DFT results

a-SiO₂ with an OH site density of 4.1 sites/nm², reaction [C2F3O2]* + MoO2Cl2 → Cl* + [C2F3O2]MoO2Cl at a full inhibitor layer of CF3COOH (bound by CF3COOH + OH* → C2O2F3* + H2O; 3.4 per nm²), 1.45 nm² cell, gas at 10 Pa by transition-state theory on rev-vdW-DF2//r2SCAN+rVV10 (remark: not checked against measurements; one patch of a glass that a learned potential made; the slab has a lower form; with estimated vibrations) => log10 of the first-order rate constant for reaction of the adsorbed species, in s⁻¹, at 400 °C -1.4
the gas-phase protolysis ScBr3 + HCOOH → Sc(HCOO)Br2 + HBr by PBE0-D3(BJ)//ωB97X-D3(BJ) (remark: the same calculation in ωB97M-V missed its lab check on transition metals' reaction enthalpies) => ΔH of reaction at 298 K -50.5 kJ mol⁻¹
a-In–Ga–Zn–O with cation ratio In:Ga:Zn = 1:2:1, In atom (with a share of the trapped electrons; neighbours O at 2.12, 2.16, 2.18 and 2.46 Å; nearest metal Ga at 2.67 Å; 1.44 Å from the defect) at an O vacancy (charge 0; the missing O was bonded to 1 In, 2 Ga and 1 Zn; nearest metals In at 1.4 Å, Ga at 1.8 Å, Zn at 2.5 Å, Ga at 2.5 Å and Ga at 3.5 Å) by r²SCAN (remark: not checked against measurements; a learned potential made the glass; with the core hole its sign may differ) => initial-state contribution to the In 1s binding energy shift from the average over In atoms in the defect-free film 0.37 eV, initial-state In 1s core-level binding energy shift relative to the same atom in the defect-free structure 0.55 eV
isolated Al atom adsorbed at the B-type ledge of Cu(111) (triangular microfacet geometry) by GGA-PBEsol (remark: the same calculation in r2SCAN+rVV10 missed its lab check on barriers; the adatom is metastable, as it's lower once it enters or rearranges the surface) => diffusion barrier for hops on the terrace above the step 0.044 eV, diffusion barrier for hopping along the lower step edge 0.300 eV, activation energy for hopping down over the step edge, starting at the upper edge 0.514 eV, Ehrlich–Schwoebel barrier for hopping (step-descent saddle energy minus terrace saddle energy) 0.449 eV, E_a for step descent by exchange (initial state at the upper step edge) 0.065 eV, Ehrlich-Schwoebel (ES) barrier, exchange mechanism, as descent saddle minus terrace saddle 0.000 eV